Computed values

Crystal & System & Theory & Remark & Excess energy over the rutile-type (P42/mnm) bulk crystal [meV per cation] & Bulk energy difference ΔE (parent crystal minus P42/mnm rutile) [meV per cation] \\
\hline
suspended 6-cation-layer-thick TiO$_{2}$ membrane cut parallel to the (100) plane of anatase (I41/amd) & nothing adsorbed on either face & r2SCAN on r2SCAN+rVV10 geometries & not checked against measurements; these methods wrongly put other TiO2 phases below rutile & 242.8 & -42.5 \\